formula; symmetry; theory; result
TiRhCu; C2/c; PET-OMat-S (machine-learned potential); mean atomic volume 14.1 Å³/atom
As2In5P3; #5; PET-OMAD-S (machine-learned potential); wavenumber of the lowest-lying optical phonon at the Brillouin zone centre (negative if imaginary) 64.68 cm-1
AlAs3In5N3; #156; r2SCAN; formation energy from the elements -0.08 eV/atom
Cd2Hg2SSe2Te; #5; HISS+SOC; mean atomic volume 29.0 Å³/atom
AlPSi; #160; EV93; calculated Eg^dir 2.235 eV
Li3NbO9Ta2; #65; r2SCAN; calculated band gap 2.53 eV
orthorhombic InLaO3; #62; AM05; calculated band gap 2.88 eV
Ca2PdPtGa4Sn2; Amm2; HSE06; "DOS within ~0.4 eV of EF 0.281 states/eV per atom; Hill-averaged shear modulus GH 27.22 GPa; modulus of elasticity (Hill average) 72.58 GPa; frequency of the highest optical mode at Γ in the computed cell 209.8 cm-1; Poisson's ratio (Voigt–Reuss–Hill average) 0.333; polycrystalline P-wave velocity 3.939 km s⁻¹"